DFT results

| formula | space group | functional | result |
|---|---|---|---|
| KNiC2O6 | R-3 | r2SCAN+U | plasma frequency ωp 1.37 eV; rms Fermi velocity ⟨v_F²⟩^(1/2) 2.16 ×10⁵ m/s; ρ0 × λ 56.5 ×10⁻¹⁶ Ω m²; ħω_p,min 0.10 eV; maximum Drude plasma frequency 1.68 eV; ρ × λ (best axis) 37.8 ×10⁻¹⁶ Ω m² |
| CoLa3 | P63/mcm | DFT-r2SCAN | Bader partial charge averaged over La sites 0.54 e; Bader partial charge averaged over Co sites -1.46 e |
| Pd8V2Ge | Immm | DFT-r2SCAN | plasma frequency ωp 2.56 eV; rms Fermi velocity ⟨v_F²⟩^(1/2) 2.36 ×10⁵ m/s; ρ0 × λ 20.2 ×10⁻¹⁶ Ω m²; ħω_p,min 1.62 eV; maximum Drude plasma frequency 3.51 eV; ρ × λ (best axis) 13.0 ×10⁻¹⁶ Ω m² |
| Cu3Mg2Sc | P4/mmm | DFT-r2SCAN | DOS(EF) 0.43 per eV per atom |
| SnPd6Y2 | P-3m1 | DFT-r2SCAN | ΔEf -0.78 eV/atom |
| PtRh6Co | P4/mmm | DFT-r2SCAN | magnitude of ms(Co) with SOC 2.28 Bohr magnetons |
| FeRu2(CO)6Cl6·2H2O | P21/c | r2SCAN+U+rVV10 | iron site moment 3.46 Bohr magnetons |
| C10H8FNO2S | P-1 | r2SCAN+rVV10 | C 2p orbital occupancy per atom 2.8; occupied C 2p band centre relative to the VBM -4.13 eV; H 1s orbital occupancy per atom 0.7; occupied H 1s band centre relative to the VBM -5.33 eV; O 2p orbital occupancy per atom 4.8; occupied O 2p band centre relative to the VBM -2.97 eV |
| V5Fe | Cmmm | DFT-r2SCAN | average Bader volume per V atom 12.0 Å³; average Bader volume per Fe atom 15.7 Å³ |
| NpRhAgO6 | P-31c | DFT-HSE06 | calculated E_gap 0.10 eV |
| K2AgCuF6 | Fm-3m | r2SCAN+U | F 2p orbital occupancy per atom 5.7; occupied F 2p band centre relative to the VBM -3.69 eV |
| Mo2InLiO8 | C2/c | DFT-HSE06 | calculated smallest direct gap 4.32 eV; calculated band gap with SOC 4.30 eV |